formula	space group	method	result
Au2YCa	No. 123	r2SCAN	Y 4d orbital occupancy per atom 2.3; barycentre of the filled part of the Y 4d band referenced to the Fermi energy -2.40 eV; Au 5d orbital occupancy per atom 9.7; barycentre of the filled part of the Au 5d band referenced to the Fermi energy -4.85 eV
NaLi3Zn4F12	Im-3	r2SCAN	me* 0.55 m_e